Computed values

Calculations on 2H-YCuO2 [P63/mmc] (+1% biaxial strain in the (0001) plane) with hybrid DFT (HSE06) yield a calculated direct band gap of 4.025 eV.